monoclinic Al2Ag2SeS3 (space group #5) by hybrid DFT (HSE06) (remark: doubtful: it includes the strain energy of another functional's geometry) => excess enthalpy over a mechanical mixture of I-42d AgAlSe2 and I-42d AgAlS2 4.149 meV atom⁻¹